First-principles data

- MnP-type PtGe, (001) plane strained biaxially by -1.5%: GGA-PBEsol lowest optical phonon at the zone centre (negative if imaginary) 56.20 cm⁻¹
- CrSi2 (Fddd): PET-OMat-S (machine-learned potential) lowest optical phonon at the zone centre (negative if imaginary) 185.4 cm⁻¹
- NiAu2CuSn2 (Immm, no. 71), at p = 16 GPa: GGA-PBEsol lowest optical phonon at the zone centre (negative if imaginary) 61.01 cm⁻¹
- HfZrSi (P4/nmm): HSE lowest optical phonon at the zone centre (negative if imaginary) 100.3 cm⁻¹
- CaCu2SiS4 (I-42m, no. 121): GGA-PBEsol lowest optical phonon at the zone centre (negative if imaginary) 57.30 cm⁻¹, mean electronic relative permittivity 7.069, long-wavelength refractive index (mean over directions) 2.659, birefringence (extraordinary less ordinary index) -0.103
- CsMg4PAs2 (P4/mmm, no. 123), (100) biaxial strain, ε∥ = +2%, ε⊥ = 0: HSE lowest optical phonon at the zone centre (negative if imaginary) 29.53 cm⁻¹
- HgSnSeTe (P3m1, no. 156): PET-OMat-S (machine-learned potential) lowest optical phonon at the zone centre (negative if imaginary) 14.50 cm⁻¹
- chalcopyrite MgSiP2 (I-42d), -2% uniaxial strain along [110]: GGA-PBEsol lowest optical phonon at the zone centre (negative if imaginary) 110.6 cm⁻¹
- LaScTa2O8 (C2), -3% biaxial strain in the (100) plane, other dimensions held: GGA-PBEsol lowest optical phonon at the zone centre (negative if imaginary) 97.85 cm⁻¹, mean electronic relative permittivity 5.210, long-wavelength refractive index (mean over directions) 2.283
- PbB2GeO6 (R-3): MACE-MPA-0 (machine-learned potential) lowest optical phonon at the zone centre (negative if imaginary) 78.29 cm⁻¹
- AgIn2BiI6 (R3, no. 146): AM05 lowest optical phonon at the zone centre (negative if imaginary) 24.65 cm⁻¹
- Pt5Au (P4/mmm, no. 123), at p = 10 GPa: PET-OMAD-S (machine-learned potential) lowest optical phonon at the zone centre (negative if imaginary) 49.45 cm⁻¹
- LaAuCuGa (R3m, no. 160): GGA-PBEsol lowest optical phonon at the zone centre (negative if imaginary) 79.11 cm⁻¹, resistivity from phonons at 300 K (in the basal plane) 45.27 μΩ cm, resistivity from phonons at 300 K (along c) 161.1 μΩ cm, electron-phonon coupling constant λ 1.022, electrons' mean free path at 300 K 3.256 nm
- MgBe2SeS2 (Cc, no. 9): CHGNet 0.3.0+D3(BJ) (machine-learned potential) lowest optical phonon at the zone centre (negative if imaginary) 72.86 cm⁻¹
- Mg4LaAg (P4/mmm, no. 123): HISS lowest optical phonon at the zone centre (negative if imaginary) 66.86 cm⁻¹
- RuZnGaAl (F-43m): HSE lowest optical phonon at the zone centre (negative if imaginary) 98.94 cm⁻¹